DFT results

Calculations on PdZrHfS6 [#1] (-2% biaxial strain in the (010) plane) with HLE16 yield a calculated smallest direct gap of 1.062 eV.
With RS-DDH, we obtain for PtSe2O8 [#12] (on the lattice of PtS2O8) a calculated smallest direct gap of 4.269 eV.